Calculated properties

ωB97M-V/SMD//B3LYP-D4 predicts that HCl-mediated Y–O bond scission in the Y₂O₃ model cluster YCl₂(H₂O)-OY(OH)₂(H₂O) in water (route starting with metal binding of the new group, in 1 M pre-associated etchant with 3 extra explicit solvent waters) (remark: this method missed its lab check; the change with temperature is unreliable; the metal has fewer neighbors than in many solids, so may react far more easily than its film; the metal may hold too few waters; ωB97M-V's barriers on metals are below measured ones; forms with a further bridge, which can be much lower, were left out) has a ΔG‡ at 80 °C (maximum rise in G from the reactants or any prior minimum) of 72.8 kJ/mol and a log₁₀(k_TST/s⁻¹) per bond (80 °C, [preassociated etchant] = 1 M) of 2.1. ωB97M-V/SMD//B3LYP-D4 predicts that the aqueous cleavage of the Sn-O bond of Sn(OH)3-OZn(OH)(H2O)2 (a cluster model of an oxide of In, Ga, Zn or Sn, such as IGZO or ITO) by OH⁻ (3 additional explicit water molecules, 1 M etchant, hydrolysis) (remark: this method missed its lab check; the change with temperature is unreliable; the metal has fewer neighbors than in many solids, so may react far more easily than its film; the metal may hold too few waters; ωB97M-V's barriers on metals are below measured ones; forms with a further bridge, which can be much lower, were left out) has a ΔG‡ at 80 °C (maximum rise in G from the reactants or any prior minimum) of 55.5 kJ/mol and a log10 of the per-bond transition state theory rate in s⁻¹ at 80 °C in 1 M etchant of 4.7. ωB97M-V/SMD//B3LYP-D4 gives HF-induced splitting of YCl₂(H₂O)-OY(OH)₂(H₂O) (Y₂O₃ model cluster) at its Y–O bond with H₃O⁺ as co-reactant under aqueous conditions (route starting with metal binding of the new group, in 1 M pre-associated etchant with 3 extra explicit solvent waters) (remark: this method missed its lab check; the change with temperature is unreliable; the metal has fewer neighbors than in many solids, so may react far more easily than its film; the metal may hold too few waters; ωB97M-V's barriers on metals are below measured ones; forms with a further bridge, which can be much lower, were left out) a ΔG‡ at 80 °C (maximum rise in G from the reactants or any prior minimum) of 63.0 kJ/mol and a log₁₀(k_TST/s⁻¹) per bond (80 °C, [preassociated etchant] = 1 M) of 3.5. ωB97M-V/SMD//B3LYP-D4 gives the aqueous oxidation of the Ge-Si bond of Ge(OH)3-SiH3 (a cluster model of SiGe) by HO2⁻ (3 further explicit waters, etchant at 1 mol/L, multistep oxidation) (remark: this method missed its lab check; the change with temperature is unreliable; ωB97M-V's barriers for Ge and SiGe are far above those from measured etch rates) a ΔG‡ at 80 °C (maximum rise in G from the reactants or any prior minimum) of 78.9 kJ/mol and a log10 of the per-bond transition state theory rate in s⁻¹ at 80 °C in 1 M etchant of 1.2. ωB97M-V/SMD//B3LYP-D4 predicts that the aqueous oxidation of the Si-Si bond of SiH(OSiH3)(SiH3)-SiH3 (a cluster model of silicon's native oxide) by peracetic acid (with 3 extra water molecules treated explicitly, 1 mol L⁻¹ etchant, oxidation via a multistep mechanism) (remark: this method missed its lab check; the change with temperature is unreliable) has a ΔG‡ at 80 °C (maximum rise in G from the reactants or any prior minimum) of 98.6 kJ/mol and a log10 of the per-bond transition state theory rate in s⁻¹ at 80 °C in 1 M etchant of -1.7. ωB97M-V/SMD//B3LYP-D4 predicts that the hydrolysis of the Si–Cl bond of SiCl(OH)₂-Cl in water (in neat water with 3 additional explicit waters, associative route) (remark: this method missed its lab check; the change with temperature is unreliable) has a ΔG‡ at 80 °C (maximum rise in G from the reactants or any prior minimum) of 42.5 kJ/mol, a log10 of the Eyring rate constant per bond (s⁻¹) in pure water at 80 °C of 6.6, a ΔG‡ at 160 °C (maximum rise in G from the reactants or any prior minimum) of 55.3 kJ/mol and a log10 of the Eyring rate constant per bond (s⁻¹) in pure water at 160 °C of 6.3. ωB97M-V/SMD//B3LYP-D4 predicts that HF-induced splitting of ScF₂(H₂O)-OSc(OH)₂(H₂O) (Sc₂O₃ model cluster) at its Sc–O bond with H₃O⁺ as co-reactant under aqueous conditions (route starting with metal binding of the new group, in 1 M pre-associated etchant with 3 extra explicit solvent waters) (remark: this method missed its lab check; the change with temperature is unreliable; the metal has fewer neighbors than in many solids, so may react far more easily than its film; the metal may hold too few waters; ωB97M-V's barriers on metals are below measured ones; forms with a further bridge, which can be much lower, were left out) has a ΔG‡ at 80 °C (maximum rise in G from the reactants or any prior minimum) of 51.6 kJ/mol and a log₁₀(k_TST/s⁻¹) per bond (80 °C, [preassociated etchant] = 1 M) of 5.2. ωB97M-V/SMD//B3LYP-D4 gives OH⁻ attack on SiH₂(SiH₃)–Br (molecular model of silicon after a halogen etch) in water with rupture of the Si–Br bond (reactants plus 3 explicit H2O, etchant conc. 1 M, direct non-adduct route) (remark: this method missed its lab check; the change with temperature is unreliable; rough, as its top isn't a saddle) a ΔG‡ at 80 °C (maximum rise in G from the reactants or any prior minimum) of 40.1 kJ/mol and a log10 of the per-bond transition state theory rate in s⁻¹ at 80 °C in 1 M etchant of 6.9. ωB97M-V/SMD//B3LYP-D4 gives the aqueous cleavage of the Al-O bond of Al(OH)2(H2O)-OAl(OH)2(H2O) (a cluster model of Al2O3) by acid hydrolysis with H3O⁺ (3 further explicit waters, etchant at 1 mol/L, hydrolysis) (remark: this method missed its lab check; the change with temperature is unreliable; the metal has fewer neighbors than in many solids, so may react far more easily than its film; the metal may hold too few waters; ωB97M-V's barriers on metals are below measured ones; forms with a further bridge, which can be much lower, were left out) a ΔG‡ at 80 °C (maximum rise in G from the reactants or any prior minimum) of 57.4 kJ/mol, a log10 of the per-bond transition state theory rate in s⁻¹ at 80 °C in 1 M etchant of 4.4, a ΔG‡ at 160 °C (maximum rise in G from the reactants or any prior minimum) of 61.2 kJ/mol and a log10 of the per-bond transition state theory rate in s⁻¹ at 160 °C in 1 M etchant of 5.6. ωB97M-V/SMD//B3LYP-D4 gives the aqueous oxidation of the Si-Si bond of Si(SiH3)(NH2)(OH)-SiH3 (a cluster model of silicon with nitrogen) by H2O2 (3 further explicit waters, etchant at 1 mol/L, multistep oxidation) (remark: this method missed its lab check; the change with temperature is unreliable) a ΔG‡ at 80 °C (maximum rise in G from the reactants or any prior minimum) of 81.5 kJ/mol and a log10 of the per-bond transition state theory rate in s⁻¹ at 80 °C in 1 M etchant of 0.8. ωB97M-V/SMD//B3LYP-D4 predicts that the aqueous reaction of water with the GeO₂ model cluster Ge(OH)₃-OGe(OH)₃ that breaks the Ge–O bond (in neat water with 3 additional explicit waters, associative route) (remark: this method missed its lab check; the change with temperature is unreliable) has a ΔG‡ at 80 °C (maximum rise in G from the reactants or any prior minimum) of 61.0 kJ/mol, a log10 of the Eyring rate constant per bond (s⁻¹) in pure water at 80 °C of 3.8, a ΔG‡ at 160 °C (maximum rise in G from the reactants or any prior minimum) of 78.3 kJ/mol and a log10 of the Eyring rate constant per bond (s⁻¹) in pure water at 160 °C of 3.5. ωB97M-V/SMD//B3LYP-D4 gives the aqueous cleavage of the B-O bond of B(OH)2-OSi(OH)3 (a cluster model of borosilicate glass) by water (3 further explicit waters, in pure water, associative path) (remark: this method missed its lab check; the change with temperature is unreliable) a ΔG‡ at 80 °C (maximum rise in G from the reactants or any prior minimum) of 65.9 kJ/mol, a log10 of the Eyring rate constant per bond (s⁻¹) in pure water at 80 °C of 3.1, a ΔG‡ at 160 °C (maximum rise in G from the reactants or any prior minimum) of 81.1 kJ/mol and a log10 of the Eyring rate constant per bond (s⁻¹) in pure water at 160 °C of 3.2.